DFT results

Formula  Symmetry  Theory  Result
Sc$_{3}$Ag intermetallic  Imma  r²SCAN  lightness (L*) 75; a* coordinate in CIELAB color space 3; CIE 1976 b* coordinate 4; CIELAB chroma C* 5
YMnZn$_{11}$ intermetallic  C2/m  r²SCAN  formation energy from the elements -0.21 eV per atom
CaZr4S8  C2/m  r²SCAN  orbital-resolved DOS at E$_{F}$ for Ca 3d (eV⁻¹ per Ca atom) 0.14; orbital-resolved DOS at E$_{F}$ for Zr 4d (eV⁻¹ per Zr atom) 0.97; orbital-resolved DOS at E$_{F}$ for S 3p (eV⁻¹ per S atom) 0.11
C12H24AgI3S6  C2/m  r²SCAN+rVV10  G 6.8 GPa; Young's modulus 17.1 GPa; Poisson ratio (ν) 0.26; calculated density 2.55 g/cc; bulk modulus −V(∂P/∂V) 11.9 GPa; elastic anisotropy (universal index) 0.81